Simulation summary

We ran DFT-HSE06 on a (001) film of Au6Cu5In (about 13 Å thick ({110} on the underlying cubic axes), with Pt for the outermost Au) and found that its work function φ is 4.96 eV.
When the V_{Cd}^0 defect (site 1 of 4) in monoclinic ordered CdSe0.25Te0.75 [Pc] (32-atom cell) is calculated with DFT (LDA), the calculated maximum gap around the Fermi energy is 0.581 eV and the calculated energy gap between occupied and unoccupied states is 0.000 eV.